Simulation summary

At the DFT (r2SCAN) level, Hf2RhPt [Pmc2_1] shows a density of states at the Fermi level of 0.75 per eV per atom.